r2SCAN with semicore states gives a Zn atom (bonded to 4 O at 1.93 to 2.02 Å) in a-Ga-Zn-O (cation ratio Ga:Zn = 1:5) (defect-free, melt-quenched sample 6) (remark: such values missed their lab check; a learned potential made the glass) a zinc-67 quadrupolar coupling C_Q of 30.8 MHz.

HSE06 on r2SCAN geometries predicts that a Zn atom (bonded to 4 O; 2.93 Å from the defect) at an O vacancy (charge +2; the missing O was bonded to 2 In and 2 Zn; nearest metals Zn at 2.3 Å, Zn at 2.4 Å, In at 2.5 Å, In at 2.6 Å and Zn at 2.9 Å) in a-In-Zn-O (cation ratio In:Zn = 1:3) (remark: such values missed their lab check; a learned potential made the glass; the sign means little, as η is near 1) has a zinc-67 quadrupolar coupling C_Q of -20.4 MHz.

DFT (r2SCAN) predicts that a Zn atom (bonded to 4 O; 3.08 Å from the defect) at an O vacancy with one H 2.3 Å away (charge -1; as H on metal; the missing O was bonded to 1 Ga and 3 Zn; the metals nearest to the vacant site are Ga at 1.5 Å, Zn at 1.7 Å, Zn at 1.7 Å, Zn at 2.6 Å and In at 3.4 Å) in amorphous mixed oxide of indium, gallium and zinc in the atomic proportions 1:3:6 (remark: such values missed their lab check; a learned potential made the glass; metals trap two of the electrons, and in HSE06 such forms are almost never as stable as charge +1) has a zinc-67 quadrupolar coupling C_Q of 8.8 MHz and an EFG tensor asymmetry of 0.66.

LAK on r2SCAN geometries predicts that a Zn atom (bonded to 4 O; to 5 O without the defect; 3.80 Å from the defect) at interstitial H (charge -1; as a hydroxyl; nearest metals Zn at 2.4 Å, Zn at 2.4 Å, Zn at 2.4 Å, Zn at 2.4 Å and In at 2.5 Å) in a-In-Zn-O (cation ratio In:Zn = 1:2) (remark: such values missed their lab check; a learned potential made the glass; it may ionize in a larger cell; metals trap two of the electrons, and in HSE06 such forms are almost never as stable as charge +1) has a zinc-67 quadrupolar coupling C_Q of -35.5 MHz.

HSE06 on r2SCAN geometries gives a Zn atom (bonded to 5 O; 3.74 Å from the defect) at an O vacancy holding two H (charge 0; as two H on metals; the missing O was bonded to 2 Ga and 1 Zn; nearest metals Ga at 1.7 Å, Ga at 2.0 Å, Zn at 2.4 Å, Zn at 3.0 Å and Zn at 3.3 Å) in a-Ga-Zn-O (cation ratio Ga:Zn = 1:1) (remark: such values missed their lab check; a learned potential made the glass) a zinc-67 quadrupolar coupling C_Q of -33.5 MHz.

DFT (r2SCAN) predicts that a Zn atom (bonded to 5 O; to 4 O without the defect; 2.61 Å from the defect) at interstitial H (charge +1; as a hydroxyl; nearest metals Ga at 2.2 Å, Zn at 2.4 Å, Zn at 2.6 Å, Ga at 2.9 Å and In at 2.9 Å) in amorphous mixed oxide of indium, gallium and zinc in the atomic proportions 2:1:3 (remark: such values missed their lab check; a learned potential made the glass) has a zinc-67 quadrupolar coupling C_Q of -18.4 MHz and an EFG tensor asymmetry of 0.34.

HSE06 on r2SCAN geometries predicts that a Zn atom (bonded to 4 O; 3.07 Å from the defect) at interstitial H (charge -1; as H on metal; nearest metals Zn at 1.7 Å, Zn at 1.8 Å, Zn at 2.2 Å, Zn at 2.7 Å and Zn at 2.7 Å) in a-In-Zn-O (cation ratio In:Zn = 1:5) (remark: such values missed their lab check; a learned potential made the glass; usually not the lowest form at this charge) has a zinc-67 quadrupolar coupling C_Q of -6.6 MHz.

LAK on r2SCAN geometries predicts that a Zn atom (bonded to 3 O and 1 H; to 4 O without the defect; 1.75 Å from the defect) at interstitial H (charge -1; as H on metal; nearest metals Zn at 1.6 Å, Zn at 1.8 Å, Ga at 3.2 Å, Ga at 3.4 Å and Zn at 3.5 Å) in a-Ga-Zn-O (cation ratio Ga:Zn = 1:2) (remark: such values missed their lab check; a learned potential made the glass; usually not the lowest form at this charge; includes a lasting rearrangement of the glass) has a zinc-67 quadrupolar coupling C_Q of 45.2 MHz.

HSE06 on r2SCAN geometries predicts that a Zn atom (bonded to 4 O; 3.51 Å from the defect) at interstitial H (charge -1; as a hydroxyl; nearest metals Zn at 2.4 Å, Zn at 2.5 Å, Zn at 2.8 Å, Zn at 2.8 Å and Zn at 2.8 Å) in a-In-Zn-O (cation ratio In:Zn = 1:1) (remark: such values missed their lab check; a learned potential made the glass; it may ionize in a larger cell; metals trap two of the electrons, and in HSE06 such forms are almost never as stable as charge +1) has a zinc-67 quadrupolar coupling C_Q of 26.5 MHz.